Computed values

r2SCANh gives Ta₂V₄O₉ [C2/c] a site magnetic moment (max.) of 2.06 μ_B, a saturation magnetisation μ_0M_s of 0.00 T and a min(E_non-FM) − EFM of -197 meV per magnetic atom.

DFT (PBEsol) gives Y₄CON₂ [R3̄m] a mean atomic volume of 14.6 Å^3/atom.